Simulation summary

compound; space group; system; functional; remark; result
amorphous In-Ga-Zn-O (In:Ga:Zn = 3:1:1); -; "In atom (bonded to 6 O; to 5 O without the defect; 2.61 Å from the defect) at interstitial H (charge +1; as a hydroxyl; nearest metals Ga at 2.4 Å, In at 2.6 Å, Ga at 2.6 Å, In at 2.9 Å and In at 2.9 Å)"; LAK on r²SCAN geometries; "such values missed their lab check, which had only other elements; a learned potential made the glass"; ¹¹⁵In NQCC (C_Q) 277 MHz
2H-WSe₂; No. 194; P_{Se}-Nb_{W} pair, 2H polytype, at the measured lattice, charge 0, Cs symmetry, local vibrational mode: the 2nd highest of 3; r2SCAN; -; harmonic wavenumber 365 cm^-1
single-layer NbOI₂ sheet with the NbOI₂-type lattice; -; biaxially strained by +1%, initialized in a polar state and then relaxed; HSE06 on r²SCAN+rVV10 geometries; not checked against measurements; "valence band maximum relative to the vacuum above (at X) -5.925 eV; CBM at Y vs. vacuum (top surface) -4.074 eV"
the gas-phase protolysis TiCl4 + PH3 → Ti(PH2)Cl3 + HCl; -; -; ωB97X-D3(BJ); -; "reacting Ti-Cl bond length in reactant 1 2.16 Å; MBO(Ti–Cl) for the reacting bond in the first reactant 1.20; Ti partial charge in the first reactant (Hirshfeld scheme) 0.42 e; second reactant's reacting H–P bond length 1.42 Å; Mayer bond order (MBO) of the reactive H–P bond in the second reactant 0.98"
bare α-quartz SiO₂(0001), closed by siloxane bridges; -; "C atom (bonded to 3 H and C; one of 2 alike) of intact adsorbed AlMe2(OiPr), adsorbate coverage of 0.70 per nm²"; r²SCAN+rVV10; -; "d_C-H 1.09 Å; interatomic distance between bonded C atoms 1.52 Å; height above the topmost non-hydrogen atom of the adsorbate-free surface 3.2 Å"
amorphous In-Ga-Zn-O (In:Ga:Zn = 3:1:2); -; "In atom (bonded to 6 O; 2.63 Å from the defect) at interstitial H (charge -1; as a hydroxyl; nearest metals Ga at 2.3 Å, Zn at 2.5 Å, In at 2.6 Å, In at 2.8 Å and Zn at 2.8 Å)"; LAK on r²SCAN geometries; "such values missed their lab check, which had only other elements; a learned potential made the glass; it may ionize in a larger cell; metals trap two of the electrons, and in HSE06 such forms are almost never as stable as charge +1"; ¹¹⁵In NQCC (C_Q) -145 MHz
pair of neutral Re and Os atoms in vacuum; -; lowest state identified, spin-unrestricted SCF; scalar-relativistic r²SCAN; -; "expectation value of the S² operator with the atoms 1 Å apart 3.76; expectation value of the S² operator with the atoms 1.1 Å apart 3.76; expectation value of the S² operator with the atoms 1.2 Å apart 3.76; expectation value of the S² operator with the atoms 1.3 Å apart 3.76; expectation value of the S² operator with the atoms 1.4 Å apart 3.76; expectation value of the S² operator with the atoms 1.5 Å apart 3.77"
vapor-phase conversion of MoI₄ into Mo(NH₂)₂I₄ via N₂H₄ oxidative addition; -; -; ωB97X-D3(BJ); -; "interatomic distance across the former N–N bond in the product 2.85 Å; Mayer index of the scissile N–N bond after cleavage, in the product 0.00; d(Mo-N), shorter new bond, product 1.89 Å; MBO of the shorter newly formed Mo–N bond in the product 1.44; bond length of the longer of the newly formed Mo-N bonds in the product 1.90 Å; Mo-N Mayer bond order of the longer new bond in the product 1.41"
a-In-Ga-O (cation ratio In:Ga = 1:5); -; "Ga atom (bonded to 4 O; 3.16 Å from the defect) (the higher in coupling of 2 such) at an O vacancy with two H 4.2 and 7.2 Å away (charge +2; as one H on metal and a hydroxyl; the missing O was bonded to 3 Ga; the metals nearest to the vacant site are Ga at 1.9 Å, Ga at 2.2 Å, Ga at 2.3 Å, Ga at 3.0 Å and Ga at 3.0 Å)"; r2SCAN; "such values missed their lab check; a learned potential made the glass"; "nuclear quadrupole coupling constant C_Q of ⁷¹Ga 17.7 MHz; quadrupolar asymmetry parameter η_Q 0.54"
Ta; Im-3m; Ru on Ta's site at the ⟨100⟩ edge dislocation, Burgers vector ⟨100⟩, line along ⟨011⟩, glide plane (011), one defect per 9.3 Å of line; PBEsol; -; "d_NN(Ru) at the dislocation core 2.57 Å; Löwdin charge on Ru at the dislocation core 0.16 e; distance of the lowest-energy site from the dislocation core centre 1.3 Å; Voronoi excess volume of its most favourable core site before segregation -9.6 %"
CH₃C(CH₃)N(ads) → CH₃C(CH₂)N(ads) + H(ads) on Al-terminated NiAl(100); -; -; RPBE//rev-vdW-DF2; -; intrinsic activation energy of the surface step, from the adsorbed reactant 1.12 eV
a-In-Zn-O (cation ratio In:Zn = 1:2); -; "Zn atom (neighbours O at 1.95, 1.97 and 1.98 Å; H at 1.65 Å; nearest metal In at 2.87 Å; 1.64 Å from the defect) at interstitial H (charge -1; as H on metal; nearest metals Zn at 1.6 Å, In at 2.2 Å, Zn at 2.4 Å, Zn at 3.1 Å and In at 3.3 Å)"; HSE06 ΔSCF on r²SCAN geometries; "not checked against measurements; a learned potential made the glass; usually not the lowest form at this charge; without the cell's charged background, about 0.2 eV higher per unit of positive charge"; zinc 2p core-level binding energy minus its mean value in the film without defects -0.37 eV
adsorbate-free Ge(100) with tilted dimers in a p(2×2) arrangement; -; band of the Hf-N stretch of N bonded to two C and Hf (one mode per cell) at the reacting site after the step Hf(NEtMe)4 → Hf(NEtMe)3* + NEtMe*, A_cell = 1.3 nm²; r²SCAN+rVV10; "not checked against measurements; the product may have lower forms"; integrated IR absorption intensity per cell, polarised along the surface normal 5.5 km/mol
second transition state in the aqueous cleavage of the Si-O bond of Si(OH)3-OH by HF2⁻; -; "4 further explicit waters, etchant at 1 mol/L, associative path; at this point: H transfer"; B3LYP-D4/C-PCM; -; "Si–O(leaving group) distance 1.828 Å; magnitude of the imaginary vibrational frequency 91 cm^-1"
the reaction CHC* → CH* + C* on Ir(111) precovered with 5.8 N per nm²; -; 1.03 nm² cell; RPBE//rev-vdW-DF2; "not checked against measurements; the layer rearranges into a higher form than its reference, and a lower one may exist"; surface reaction energy ΔE, each adsorbate in its own cell 0.15 eV
a-In-Zn-O (cation ratio In:Zn = 1:5); -; "In atom (neighbours O at 2.13, 2.14, 2.15 and 2.20 Å; nearest metal Zn at 2.98 Å; 2.73 Å from the defect) with the most spin in its sphere at an O vacancy holding one H (charge 0; as H on metal; the missing O was bonded to 1 In and 3 Zn; nearest metals Zn at 1.9 Å, Zn at 2.2 Å, Zn at 2.2 Å, In at 2.7 Å and Zn at 3.1 Å)"; HSE06 on r²SCAN geometries; "a learned potential made the glass; it may ionize in a larger cell; this form is never the stable one in HSE06"; "s-projected atomic spin population (PAW sphere) 0.094 electrons; n_p↑ − n_p↓ within the atomic PAW sphere 0.061 electrons; atomic d spin population ρ_d within the PAW radius 0.010 electrons"